According to HSE06 hybrid DFT, a Si dangling bond (backed by three Si, a centre of the Pb family) near the interface of SiO2 on Si(110) (model 2) (2.2 Å into the Si from interface 2) (remark: one site in one model; this method missed its lab check) has an isotropic Si-29 hyperfine coupling constant of the atom with the largest spin density, charge state 0 of -265.1 MHz. At the HSE06 hybrid DFT level, a Si dangling bond (backed by three O) near the interface of nitrided SiO2 on Si0.75Ge0.25(110) strained to Si (6.1 Å into the amorphous SiO2 from interface 1) (remark: one site in one model; this method missed its lab check) shows an isotropic Si-29 hyperfine coupling constant of the atom with the largest spin density, charge state 0 of -1088.1 MHz. According to HSE06 hybrid DFT, a Si dangling bond (backed by two Si and one O) near the interface of HfO2/SiO2 on Si(001) (model 2) (0.6 Å into the Si from interface 1, the upper (001) face of Si against SiO2) (remark: one site in one model; this method missed its lab check) has an isotropic Si-29 hyperfine coupling constant of the atom with the largest spin density, charge state 0 of -429.7 MHz. At the HSE06 hybrid DFT level, near-interfacial nitrogen vacancy in the Si3N4/Si(111) system (2.9 Å into the amorphous Si3N4 from interface 2, at a site bonded to 3 Si) (remark: one site in one model; this method missed its lab check) shows an isotropic Si-29 hyperfine coupling constant of the atom with the largest spin density, charge state 0 of -669.4 MHz.